Within r2SCAN+rVV10, the reaction Zn(CH3COO)2* → Zn vacancy + Zn(CH3COO)2(g) at a top Zn atom (originally bonded to 4 F and 1 O) on fluorinated wurtzite ZnO(10-10) with 11.9 F/nm² (1.34 nm² cell) (remark: not checked against measurements; the surface is metastable, as it has a lower form) is found to have a ΔE_des of the etch product of 3.58 eV.